We ran r2SCAN+rVV10 on atomic Cl adsorbed on 4H-SiC(0001), with one H on each top Si atom (coverage 1.02 per nm², reacted: HCl (with H from the surface, unbound)) and found that its shortest bond from adsorbate Cl to surface H is 1.34 Å.